{"compound": "GaAlTe₃", "space_group": "R3c", "method": "rSCAN", "remark": "doubtful: it includes the strain energy of another functional's geometry", "formation energy [eV/atom]": -0.3}
{"compound": "SrAgZn", "space_group": "P4/nmm", "method": "DFT (LDA)", "remark": "doubtful: it includes the strain energy of another functional's geometry", "formation energy [eV/atom]": -0.2}
{"compound": "TaNb₂Cr₂Mo", "space_group": "Cmmm", "system": "-1.2% biaxial strain in the (010) plane", "method": "DFT-r2SCAN", "longest distance from Ta to its first shell of neighbours [Å]": 3.132, "strain normal to the (010) plane [%]": 1.286}
{"compound": "PbSbO₂I", "space_group": "Cmcm", "method": "DFT-PBEsol", "static dielectric constant": 27}